Simulation summary

According to DFT (r2SCAN), Pt2Ga2O7 (Fd-3m) has an E(VB) − E(VB−1) of 0.00 eV.

At the DFT (r2SCAN) level, LiMgPO4 (Pnma) shows an E(VB) − E(VB−1) of 0.00 eV.

According to DFT (r2SCAN), TlGaSiO4 (P31c) has an E(VB) − E(VB−1) of 0.05 eV.

According to DFT (r2SCAN), HoAgSe2 (P212121) has an E(VB) − E(VB−1) of 0.26 eV.

At the DFT (r2SCAN) level, RbLi₃Pa₄O₁₂ (Im3̄) shows an E(VB) − E(VB−1) of 0.00 eV.

At the r2SCAN+rVV10 level, C₈H₃Cl₃N₂O₂ (P1̄) shows an E(VB) − E(VB−1) of 0.01 eV.

At the DFT (r2SCAN) level, CaAl2Si3O10·3H2O (Cc) shows an E(VB) − E(VB−1) of 0.00 eV.

According to r2SCAN+rVV10, Bi₄SiTe₇ (P3̄m1) has an E(VB) − E(VB−1) of 0.07 eV.